First-principles data

[r2SCAN on r2SCAN+rVV10 geometries] (101)-oriented α-cristobalite SiO2 with a single-silanol surface concentration of 4.9 × 10¹⁴ cm⁻², Al atom (in C3H11AlNO3; bonded to H, O and N, and to O of the surface) of the adsorbed product of the step O-AlH2(NMe3)* + O3 → O-AlH(NMe3)(OOOH)* (earlier: AlH3(NMe3) binds at O-H and loses H as H2), coverage 0.61 × 10¹⁴ cm⁻² (remark: the product may have lower forms): ground-state Bader charge of Al = 2.38 e, QTAIM charge of Al in the presence of the core hole, including the hole's charge = 2.67 e, adsorbate's uptake of Bader electrons in response to core ionisation (overstates the charge transfer) = 0.17
[transition-state theory on r2SCAN+rVV10] a-HfO2 with 6.7 OH/nm², reaction O-Hf(C5H5)(NMe2)2* + H2O → O-Hf(C5H5)(NMe2)(OH)* + HNMe2 (co-reactant's ligand exchange; following O-H* + HfCp(NMe2)3 → O-Hf(C5H5)(NMe2)2* + HNMe2; the grafted Hf is bonded to one O and one OH of the surface), 1.19 nm² surface cell (remark: this method missed its lab check on barriers; a higher saddle may lie on the way; one patch of a glass that a learned potential made; the barrier may be largely the molecule's release from another site): log10 of the rate in s⁻¹ per unoccupied site for gas-phase reactant at 1 Torr crossing the barrier at 200 °C = 3.5, log10 of the rate in s⁻¹ per unoccupied site for gas-phase reactant at 1 Torr crossing the barrier at 300 °C = 3.3, log10 of the rate in s⁻¹ per unoccupied site for gas-phase reactant at 1 Torr crossing the barrier at 400 °C = 3.2, log10 k_ads→TS (k in s⁻¹) at 100 °C = 3.1, log10 k_ads→TS (k in s⁻¹) at 200 °C = 5.1, log10 k_ads→TS (k in s⁻¹) at 300 °C = 6.4